r2SCAN predicts that ordered Ba0.5Sr0.5Cl2 in P4/mmm, No. 123 (+1.6% biaxial strain in the (110) plane) (remark: doubtful) has an electron effective mass m* of 0.54 m_0.

HSE06 predicts that Sr2VNbO6 in C2/m, No. 12 (spins ferromagnetic) (remark: doubtful: it includes the strain energy of another functional's geometry) has a ΔHf of -3.0 eV per atom.

PBEsol gives ZrTiIr6 in Fm-3m (-1.6% uniaxial strain along [001]) a volume per atom of 15 Å³ per atom.

r2SCAN gives Ag7AuCd2Sb in Cm, No. 8 a volume per atom of 19 Å³ per atom.

DD-RSH-CAM predicts that Sn3HfO8 in C222 has a calculated bandgap energy of 5.9 eV.

SevenNet-0 (machine-learned potential) predicts that VMnAl2 in P4/mmm has a G_Hill of 36.94 GPa, a Hill-averaged Young's modulus of 100.6 GPa, an elastic tensor component C11 of 186.1 GPa, an elastic tensor component C12 of 90.33 GPa, an elastic tensor component C13 of 105.9 GPa and an elastic tensor component C33 of 128.0 GPa.

r2SCAN gives SrPdZnAsSb in P4/nmm, No. 129 a mass density of 6.792 g cm⁻³, an average nearest-neighbor distance ⟨dNN⟩ of 2.789 Å, a length of lattice vector a of 4.674 Å, a unit-cell edge length c of 10.21 Å and a mean Zn-site bond distance (CN = 5) of 2.602 Å.

r2SCAN+D3(BJ)-ATM predicts that Pt3AgCu4 in Pmm2 (-3% uniaxial strain along [010], other dimensions held) has a N(E) within ~0.2 eV of EF of 0.431 states/eV per atom, a ΔE vs. the undeformed cell of 8.876 meV/atom and a uniaxial normal stress (compression negative) of -7.143 GPa.